Calculations on monoclinic PbGeAl2F10 (space group C2, #5) with GGA-PBEsol yield a cell volume per atom of 13.6 Å³ per atom.